Compound  Symmetry  Functional  Remark  Highest optical phonon frequency at Γ [cm-1]
ZrWC2 (zirconium tungsten carbide)  P-6m2, hexagonal  DFT-PBEsol  without LO-TO splitting  744
Sc-Ag compound ScAg4  I4/m, tetragonal  DFT-PBEsol  without LO-TO splitting  220